aqueous cleavage of the Si-N bond of Si(OH)2-NH in the ring Si(OH)2NH(SiH2NH)3 (a cluster model of silicon nitride) by water, 3 further explicit waters, in pure water, associative path by LC-ωPBE-D3(BJ)/SMD//B3LYP-D4 (remark: this method missed its lab check) → G(reactant complex) − G(separated reactants) at 25 °C 11.5 kJ/mol, free energy of the Si–O bond-forming transition state TS1 relative to the isolated reactants at 25 °C 64.3 kJ/mol, Gibbs free energy of the first intermediate (adduct) relative to the separated reactants at 25 °C 60.3 kJ/mol, free energy of the second transition state (3 hydrogen transfers) with respect to the isolated reactants at 25 °C 82.5 kJ/mol, G(INT2, adduct) − G(separated reactants) at 25 °C 38.2 kJ/mol, G$_{rel}$ of the 3rd TS (Si-N bond-breaking step, T = 25 °C, zero at isolated reactants) 43.2 kJ/mol
elementary step *RhCl(PF3)2 + *Al(CH3)2 → *Al(CH3)2Cl + *Rh(PF3)2 on the Rh(211) surface by RPBE//rev-vdW-DF2 (remark: this method puts whole depositions too far uphill; a bond is so stretched that an adsorbate may be little more than its pieces) → ΔE$_{rxn}$ (species adsorbed separately) -0.58 eV
clean (111) surface of copper, reaction Hf(NO3)4 → HfN4O12* (with its ring open), 0.88 nm² cell, gas at 10 Pa by transition-state theory on optB88-vdW//r2SCAN+rVV10 (remark: r2SCAN+rVV10 missed its lab check on sticking probabilities; an upper limit; no saddle was found; the adsorbed molecule has a nearly broken bond) → log10 of the net rate per site in s⁻¹ at 150 °C, ignoring competing reactions 4.1, log10 of the net rate per site in s⁻¹ at 250 °C, ignoring competing reactions 4.0, log10 of the net rate per site in s⁻¹ at 350 °C, ignoring competing reactions 4.0, log10 of the net rate per site in s⁻¹ at 450 °C, ignoring competing reactions 4.0
an isolated pair of neutral B and Fe atoms, lowest electronic state found, head-on collision, by centre-of-mass energy by scalar-relativistic CCSD(T) (remark: not checked against measurements) → r$_{min}$ at 1000 eV 0.3128 Å, r$_{min}$ at 3000 eV 0.1919 Å